r²SCAN+rVV10 predicts that In2TlCsBr8 in I-4, no. 82 has a ΔEf of -1.17 eV per atom.
r²SCAN+rVV10 gives AuRbBr3 in C2/m, no. 12 a ΔEf of -0.96 eV per atom.
r²SCAN+rVV10 gives Bi4Ba6O in P4/mnc, no. 128 a ΔEf of -1.40 eV per atom.
r²SCAN predicts that Au3Ca4As in I4/mmm, no. 139 has a ΔEf of -0.94 eV per atom.